At the collision-limit rate theory on r2SCAN-D4//ωB97X-D3(BJ) level, the gas-phase ligand exchange Al(CH3CH(CH3)O)(CH3)2 + AlH3 → AlH(CH3CH(CH3)O)(CH3) + AlH2(CH3) (remark: not checked against measurements; no saddle was found, and the real rate may be far lower; the pair may be trapped as a complex) shows an upper bound on log10(k∞/cm³ molecule⁻¹ s⁻¹) at 100 °C of -9.5, an upper bound on log10(k∞/cm³ molecule⁻¹ s⁻¹) at 200 °C of -9.4, an upper bound on log10(k∞/cm³ molecule⁻¹ s⁻¹) at 300 °C of -9.4 and an upper bound on log10(k∞/cm³ molecule⁻¹ s⁻¹) at 400 °C of -9.3.